Simulation summary

We ran vdW-DF-cx on Nb3C (Cmcm) and found that its D(E) averaged from about 0.2 eV below to about 0.2 eV above E_F is 0.483 states/eV per atom.
When hexagonal Ta4ZrVN6 (P-6) (with the lattice vectors of Ta4NbVN6) is calculated with DFT-PBEsol, the electrical resistivity at 300 K is 19 μΩ-cm.
We ran DFT-r2SCAN on monoclinic Mg2Hg4Se5S (Cm) (biaxially strained by +1.5% in the (100) plane, cell otherwise fixed) and found that its ΔE vs. the undeformed cell is 4.250 meV/atom and its mean in-plane stress σ_∥ (positive = tensile) is 1.589 GPa.
We ran MS2 on cubic Rb2CdZnF6 (Fm-3m) and found that its volume per atom is 16 Å³ per atom.
We ran r2SCAN-L on monoclinic Cr4Al (C2/m) and found that its D(E) averaged from about 0.4 eV below to about 0.4 eV above E_F is 0.674 states/eV per atom.
When LaNiO4 (P-1) (+2% uniaxial strain along [001], other dimensions held) is calculated with DFT-PBEsol, the D(E) averaged from about 0.2 eV below to about 0.2 eV above E_F is 0.521 states/eV per atom, the spin polarization P close to the Fermi level is -74.53 %, the maximum local spin moment is 0.504 μB, the ΔE vs. the undeformed cell is 2.578 meV/atom and the uniaxial tensile stress (negative in compression) is 3.220 GPa.
We ran DD-r2SCANH on BaZrF6 (Cmme) (+3% biaxial strain in the (001) plane) and found that its calculated bandgap energy is 11.7 eV.
We ran DFT-PBEsol on tetragonal YAg4Zn2 (I4/mmm) and found that its D(E) averaged from about 0.4 eV below to about 0.4 eV above E_F is 0.424 states/eV per atom, its shear modulus (VRH average) is 25.68 GPa, its VRH-averaged elastic modulus E is 71.07 GPa, its stiffness matrix element C11 is 130.1 GPa, its stiffness matrix element C12 is 104.1 GPa and its stiffness matrix element C13 is 65.01 GPa.
When Fr2AsOCl5 (I4mm) is calculated with PET-MAD-S 1.6 (machine-learned potential), the stiffness matrix element C44 is 10.11 GPa, the highest phonon frequency at q = 0 for the cell used in the calculation is 853.0 cm-1, the Voigt-Reuss-Hill Poisson ratio ν_VRH is 0.316, the longitudinal acoustic velocity (polycrystalline average) is 2.713 km s⁻¹, the transverse acoustic velocity v_T in polycrystalline form is 1.409 km s⁻¹ and the θ_D from elastic constants is 152.7 K.
We ran PET-OMat-S (machine-learned potential) on triclinic AlGaP2Te6Se2 (P1) and found that its volume per atom is 33 Å³ per atom.
When Si2SnGe (Cc) (+2% uniaxial strain along [001]) is calculated with DFT-r2SCAN, the minimum optical phonon frequency ω_min at the Γ point (imaginary modes negative) is 80.50 cm-1.
We ran r2SCAN+SOC on tetragonal NiCu2 (I4/mmm) and found that its calculated bandgap energy is 0.0 eV.
We ran SOGGA on rhombohedral AgRhS2 (R-3m) (remark: without LO-TO splitting) and found that its highest Γ-point phonon frequency is 409 cm-1.
When orthorhombic Ti4Bi2Sb5As (Amm2) (biaxial ε_∥ = +2.4%, (010) plane) is calculated with DFT-r2SCAN, the volume per atom is 22 Å³ per atom.
When cubic Cs2AgRhF6 (Fm-3m) is calculated with SevenNet-0 (machine-learned potential), the volume per atom is 18 Å³ per atom.
We ran DFT-r2SCAN on orthorhombic Ti2SiGe (Amm2) and found that its electrical resistivity at 300 K is 25 μΩ-cm.
When trigonal Ga4AlBAs6 (P3m1) (with the lattice vectors of Ga4AlBP6) is calculated with r2SCAN+SOC, the calculated direct gap E_g,dir is 0.358 eV.
We ran GW (G₀W₀@HSE06) on rhombohedral H4GeNCl3 (R3) (2 GPa) and found that its calculated direct gap E_g,dir is 2.658 eV.
When tetragonal MgAg2GeS4 (P-42m) is calculated with DFT-PBEsol, the bulk modulus B is 66 GPa.
We ran r2SCAN+SOC on TaMo4N5 (Amm2) and found that its formation energy per atom is -0.6 eV per atom.
We ran DFT-PBEsol on rhombohedral Ba3Lu4O9 (R32) (+5.4% shear, axes [11-20] and [1-100]) (remark: without LO-TO splitting) and found that its highest Γ-point phonon frequency is 679 cm-1.
When rhombohedral SrPdPt3Ag (R3m) is calculated with DFT-PBEsol, the longitudinal acoustic velocity (polycrystalline average) is 4.103 km s⁻¹, the transverse acoustic velocity v_T in polycrystalline form is 2.078 km s⁻¹ and the θ_D from elastic constants is 264.5 K.
We ran MS0 on orthorhombic Cu2MnTiS2Se2 (Fmm2) (remark: not the ground state) and found that its maximum local spin moment is 4.385 μB.
When tetragonal Rh2PdAl (P4/mmm) (with the lattice vectors of Rh2CuAl) is calculated with DFT-PBEsol (remark: without LO-TO splitting), the highest Γ-point phonon frequency is 327 cm-1.
We ran DFT-PBEsol on rhombohedral CdZn3O4 (R-3m) and found that its minimum optical phonon frequency ω_min at the Γ point (imaginary modes negative) is 78.76 cm-1.
We ran DFT-PBEsol on tetragonal Li2MnSnSe4 (I-4) and found that its volume per atom is 25 Å³ per atom.
When monoclinic Cu3AlNi2O6 (C2/m) is calculated with PBEsol+U, the D(E) averaged from about 0.4 eV below to about 0.4 eV above E_F is 0.343 states/eV per atom, the spin polarization P close to the Fermi level is 90.03 % and the maximum local spin moment is 1.506 μB.
When monoclinic K4CaSnSe2Te2 (Pm) is calculated with DFT-PBEsol, the calculated bandgap energy is 1.1 eV.
We ran DFT-r2SCAN on orthorhombic Rb2Cu2HfS4 (C222) (uniaxial strain ∥ [001]: -1.5%) and found that its ΔE vs. the undeformed cell is 1.220 meV/atom and its uniaxial tensile stress (negative in compression) is -1.081 GPa.
When monoclinic SrGe2Br3Cl3 (Cm) is calculated with DFT (LDA) (remark: doubtful: it includes the strain energy of another functional's geometry), the formation energy per atom is -1.4 eV per atom.
We ran DFT-r2SCAN on tetragonal HfNiSi (I4/mmm) and found that its electrical resistivity at 300 K is 19 μΩ-cm.
When tetragonal In4PAs2Sb (P-4m2) is calculated with DFT-r2SCAN, the bulk modulus B is 55 GPa.